Simulation summary

compound	case	method	remark	change in adsorption energy from the clean surface (positive if weaker) [eV]
Mo(CH2CHCH2)Cp(CO)2 adsorbed on Mo(321) precovered with 1.8 (Cp) per nm²	1.67 nm² surface supercell	rev-vdW-DF2	this method missed its lab check on clean surfaces; an adsorbate's ring lies on the surface, and has nearly left its metal; it may split as it lands; an adsorbed state may be short-lived	0.53
atomic H adsorbed on Ru(0001) precovered with 1.9 cod per nm²	1.59 nm² cell, cod: 1,5-cyclooctadiene	optB88-vdW//rev-vdW-DF2	the same calculation in rev-vdW-DF2 missed its lab check on clean surfaces; the clean surface's cell may differ in width	0.16
adsorbed IrF6 on Ir(211) with preadsorbed H at 5.5 atoms/nm²	1.09 nm² surface supercell	optB88-vdW//rev-vdW-DF2	the same calculation in rev-vdW-DF2 missed its lab check on clean surfaces; an adsorbed state may be short-lived; it binds differently on the clean surface	0.80